Computed values

At the DFT (r2SCAN) level, C40 chromium disilicide (-1.2% uniaxial strain parallel to [0001]) shows an average lateral strain of 0.269 %. According to DFT (PBE), D022 tantalum trialuminide (I4/mmm) (+2% uniaxial strain parallel to [001]) has an average lateral strain of -0.300 %. At the DFT (PBEsol) level, wurtzite CdSe (P63mc) (-3% uniaxial strain along [0001]) shows an average lateral strain of 0.982 %. At the DFT (PBE) level, hexagonal close-packed titanium (+1% uniaxial strain parallel to [1-100]) shows an average lateral strain of -0.339 %. According to DFT (PBEsol), rhombohedral SrHfNi2Sb2 (R3m) (+2% uniaxial strain parallel to [1-100]) has an average lateral strain of -0.668 %. At the DFT (PBE) level, trigonal GaBP2 (P3m1) (-1% uniaxial strain parallel to [0001]) shows an average lateral strain of 0.146 %. At the DFT (LDA) level, tetragonal In5Bi3 (I4/mcm) (-2% uniaxial strain parallel to [110]) shows an average lateral strain of 0.831 %. According to DFT (PBEsol), rhombohedral Cu6Hg3As4S12 (R3) (-1.5% uniaxial strain parallel to [0001]) has an average lateral strain of 0.424 %.